When a free-standing (0001) film of 5 cation layers cut from wurtzite (P63mc) ZnO (bare, faces named by its polarization as cut) is calculated with r2SCAN+rVV10 (remark: not checked against measurements; the film left that phase as it relaxed, and what it became depends on the search), the excess normal force per unit width per face along the 3.23 Å cell edge (positive in tension) is -10.58 N/m, the surface excess stress per side of the slab, at right angles to the 3.23 Å cell axis (negative if compressive) is -10.58 N/m and the excess shear stress per face along the 3.23 Å cell edge (absolute value) is 0.00 N/m.